DFT results

SevenNet-0 (machine-learned potential) predicts that Al6AsN4P (No. 156) (remark: doubtful: it relaxed to a cell whose proportions differ from the given one's by over 8%) has a cell volume per atom of 13.2 Å³/atom.